DFT results

| Compound | Space group | Case | Theory | Nearest H–Mo separation [Å] |
|---|---|---|---|---|
| Mo | Im-3m | Ta-H pair (Ta on Mo's site and interstitial H), 108-site supercell, 2.85 Å apart, sharing 2 host neighbours, H beside 4 Mo | DFT-r2SCAN | 1.84 |